Simulation summary

adsorbed CH4 on α-quartz SiO2(0001) carrying 9.7 F per square nanometre, molecular adsorbate, areal density 0.70 nm⁻² by r2SCAN+rVV10 -> shortest nonbonded distance from adsorbate H to surface F 2.56 Å, largest change in C-H bond length on adsorption 0.001 Å